With DFT-PBEsol, we obtain for ordered AgIn₀.₅Ga₀.₅S₂ (space group C2/m) a mean atomic volume of 21.7 A^3/atom. With SevenNet-0 (machine-learned potential), we obtain for ordered Sn₂SbTe₂.₅Se₁.₅ (space group P1) (remark: doubtful: it relaxed to a cell whose proportions differ from the given one's by over 8%) a mean atomic volume of 34.2 A^3/atom. With SCAN+rVV10, we obtain for Na₂CdCl₄ (space group Cmmm) a mean atomic volume of 23.6 A^3/atom. With PET-OMAD-S (machine-learned potential), we obtain for Hf5Ti3C2N4 (space group P1) a mean atomic volume of 12.4 A^3/atom. With DFT-HSE06, we obtain for Ag₂TlAsS₄ (space group I222) (remark: doubtful) a mean atomic volume of 24.4 A^3/atom. Calculations on Li₅NBr₂ (space group Immm) with DFT-PBEsol yield a mean atomic volume of 16.8 A^3/atom. Calculations on FeNi5 (space group Pmmm) with DFT-PBEsol yield a mean atomic volume of 10.5 A^3/atom. Calculations on Sc₈FeCu₂ (space group C2/m) with DFT-PBEsol yield a mean atomic volume of 19.2 A^3/atom.